crystal  symmetry  system  method  result
Ir$_{5}$Rh$_{4}$(0 0 1) surface  No. 71  11.4 Å thick film  HISS  DOS within ~0.2 eV of E$_{F}$ 0.862 states/eV per atom
Sr$_{2}$Fe$_{3}$O$_{3}$S$_{2}$  No. 55  chlorine incorporated on the sulfur sublattice (Cl$_{S}$), sublattice concentration 1/8  r2SCAN+rVV10  DOS within ~0.4 eV of E$_{F}$ 0.207 states/eV per atom; spin polarisation in the vicinity of the Fermi level -86.97 %; net magnetic moment of the simulation cell (spin only) 47 Bohr magnetons; largest atomic spin magnetic moment 3.464 Bohr magnetons
Ta$_{6}$PtSn  No. 200  neutral platinum-on-tin antisite defect (Pt$_{Sn}$), 32-site supercell  DFT (r2SCAN)  mean radial displacement of the defect's first coordination shell (positive outward) -0.022 angstrom; largest displacement magnitude among host-lattice atoms 0.031 angstrom
Ti$_{2}$NbSi$_{2}$  No. 127  manganese incorporated on the titanium sublattice (Mn$_{Ti}$), sublattice concentration 1/12  DFT (PBEsol)  substitutional energy 1.74 eV
BaYPt$_{2}$P$_{2}$(11$\bar{2}$0) surface  No. 164  6.2 Å thick film  HSE12s  workfunction 3.79 eV
NdRhSi$_{3}$  No. 107  -  DFT (r2SCAN)  mean atomic volume 17.4 Å³/atom
Mg$_{2}$Sn$_{2}$PAs$_{3}$  No. 5  -  DD-RSH-CAM  calculated maximum bandgap in the neighbourhood of the Fermi energy 1.477 eV; calculated ε(lowest unoccupied) − ε(highest occupied) 1.477 eV
TaMoSi(0 1 0) surface  No. 46  6.0 Å thick film  DFT (r2SCAN)  mean nearest-neighbor separation 2.477 angstrom; geometric slab thickness excluding atomic radii 4.490 angstrom; shortest nearest-neighbor distance 2.445 angstrom
Mg2Zn5S7  R3m  neutral S vacancy (site 3 of 7), 42-atom cell  vdW-DF3-opt2  calculated maximum bandgap in the neighbourhood of the Fermi energy 1.840 eV; calculated ε(lowest unoccupied) − ε(highest occupied) 1.840 eV
TaWSi$_{4}$(1 1 0) surface  No. 123  6.8 Å thick film  hybrid DFT (HSE06)  DOS within ~0.2 eV of E$_{F}$ 0.536 states/eV per atom
LuPtP(11$\bar{2}$0) surface  No. 187  6.1 Å thick film  HSE12s+SOC  workfunction 4.26 eV
NbWIrO$_{9}$  No. 143  neutral niobium self-interstitial (Nb$_{i}$), 36-site supercell  HSE03  DOS within ~0.4 eV of E$_{F}$ 0.236 states/eV per atom